ordered Ga0.2Al0.8Sb (Imm2, #44) by derived from G0W0@HSE06 -> ΔE_g (G₀W₀ − HSE06) 0.27 eV
Sr3AlN3 (P63/m) by derived from G0W0@HSE06 -> ΔE_g (G₀W₀ − HSE06) 0.42 eV